With r2SCAN+rVV10, we obtain for SrRu2Sb2 (I4/mmm, tetragonal) a volume of 22 Å³ per atom.
Calculations on the (001) face of Ba2NbO4 (I4/mmm, tetragonal) with DFT-r2SCAN (remark: on (001), next to Ba and O) yield an activation barrier Ea for dissociative adsorption of H2(g) calculated with the r2SCAN functional of 0.254 eV and an ETS(H2 dissociation, r²SCAN) of 0.25 eV.
Calculations on Sb3Te (Cmcm, orthorhombic) with r2SCAN+rVV10 yield a ρ_calc of 6.68 g/cc, an energy relative to competing phases of 93 meV atom⁻¹, a cohesive energy of 2.68 eV per atom and an electronic density of states at the Fermi level N(EF) of 0.48 per eV per atom.
With DFT-r2SCAN, we obtain for Zr4Co7Ga6 (Im-3m) a magnetization M of 0.0 μB per atom.
Calculations on the (11-20) face of HoHg3 (P63/mmc, hexagonal) with DFT-r2SCAN (remark: perhaps lowered by a distortion) yield a surface energy of 0.7 J/m².
Calculations on the (0001) face of Zr2Fe3Si (P63/mmc, hexagonal) with RPBE yield an O adsorption energy (RPBE) of -1.325 eV.
With r2SCAN+rVV10, we obtain for tungstenite (tungsten disulfide) (P63/mmc, hexagonal) a Fröhlich αe of 0.00, a large electron polaron binding energy of 0.100 meV, a mp* (large electron polaron) of 0.544 m₀, a Fröhlich hole–LO-phonon coupling constant α of 0.00, an Eb of the large hole polaron of 0.100 meV and a m_pol* (large hole polaron) of 0.661 m₀.
Calculations on ordered In0.5Ga1.5O3 (Cm, monoclinic) (start: r²SCAN, carriers: both) with G0W0 from r2SCAN, with spin-orbit coupling where it matters, at 300 K yield a m*_DOS (electrons, G0W0) of 0.25 m₀ and a m*_DOS (holes, G0W0) of 5.35 m₀.
With r2SCAN+rVV10, we obtain for the (0001) face of CaCd4O5 (P-6m2, hexagonal) an electron affinity (semilocal DFT) of 4.76 eV and a semi-local DFT ionization potential (IP) of 5.12 eV.
With DFT-r2SCAN, we obtain for Nb3As (P42/n, tetragonal) a magnetization M of 0.0 μB per atom.
Calculations on AgZn2AlSe4 (I-42m) with DFT-HSE06 yield a magnetization M of 0.0 μB per atom.
With the study of adsorption in HSE06+D4 (starting from r2SCAN's structures), we obtain for the (110) face of Ti3CO (C2/c, monoclinic) an energy of adsorption of hydrogen from D4-corrected HSE06 of -1.59 eV.